Calculated properties

Task: estimate the r2SCAN+rVV10 result for the reaction Zn-O-H* + ZnEt2 → Zn-O-ZnEt* + C2H6 (next cycle's ligand exchange; following O-H* + ZnMe2 → O-ZnMe* + CH4 and then O-ZnMe* + H2O → O-Zn(OH)* + CH4; the grafted Zn is bonded to one O and one OH of the surface) on α-cristobalite SiO2(101) with 4.9 single silanols per nm² (1.63 nm² cell) (remark: the reference surface relaxed to a lower form).
Answer: E_HOMO − E_vac of the slab before the reaction step -7.56 eV, pre-reaction slab LUMO (vs. vacuum) -1.81 eV and change in the supercell dipole moment along the outward surface normal from the pre-reaction surface to the TS -0.22 e Å